Computed values

formula  system  functional  ionization potential (IP) [eV]  measured
magnesium oxide (MgO)  (001) surface plane, 17.0 Å thick film  PBEsol+D3(BJ)  5.38  MgO (Fm-3m): ionisation energy = 6.7 eV (MIES)